First-principles data

DFT (r2SCAN) gives the (010) surface plane of Al2Sr3Si2 [Immm, no. 71] (film 11.9 angstroms in thickness) a work function φ of 3.40 eV. rMS-RPBEl predicts that the (001) surface of Pt4AuSn [P21/m] (20.8 Å film) has a work function φ of 4.98 eV. HSEsol predicts that the (100) surface plane of CuGd2O4 [I4/mmm, no. 139] (film 7.7 angstroms in thickness) (remark: doubtful: this k-mesh is coarse for a metal) has a work function φ of 4.46 eV. DFT (PBEsol) predicts that the (100) surface of WPtAu [P4/nmm] (9.7 Å film) has a work function φ of 4.83 eV. MVS gives the (0001) surface plane of Au6GeBi2 [P-3m1, no. 164] (film 12.3 angstroms in thickness) a work function φ of 4.31 eV. DFT (PBEsol) gives the (100) surface plane of CuWTi [P4/nmm, no. 129] (film 7.8 angstroms in thickness) a work function φ of 3.93 eV. DFT (PBEsol) gives the (10-10) surface plane of Cu3Ca2 [P-3m1, no. 164] (film 10.6 angstroms in thickness) a work function φ of 3.17 eV. hybrid DFT (HSE06) gives the (100) surface of Mg5LaY2 [I4/mmm] (5.3 Å film) a work function φ of 3.34 eV. DFT (PBEsol) gives the (010) surface of TiPdSi [Pnma] (5.6 Å film) a work function φ of 4.54 eV. DFT-LDA gives the (11-20) surface plane of Nb4B2SnS [P-6m2, no. 187] (film 4.9 angstroms in thickness) a work function φ of 4.15 eV. DFT (PBEsol) gives the (010) surface plane of Sc6Te3SeS2 [C2/m, no. 12] (film 11.6 angstroms in thickness) a work function φ of 3.22 eV. DFT (r2SCAN) gives the (001) surface plane of BiZr2Sc [Cmcm, no. 63] (film 4.3 angstroms in thickness) a work function φ of 3.55 eV.